Formula	Case	Theory	Remark	Energy of the parent bulk crystal relative to the bulk monoclinic (P21/c) phase [meV per cation]
unsupported 6-cation-layer HfO2 (110) slab cleaved from the tetragonal P42/nmc phase	indexed on a 3.6 × 3.6 × 5.2 Å cell, with 1 × (O replaced by NH) on each face per 26 Å² cell	r²SCAN+rVV10	not checked against measurements	127.8
a free-standing (001) film of 6 cation layers cut from polar orthorhombic (Pca21) ZrO2	polar axis c, with 4 H2O taken up on each face per 27 Å² cell, faces named by its polarization as cut	r²SCAN on r²SCAN+rVV10 geometries	not checked against measurements	50.0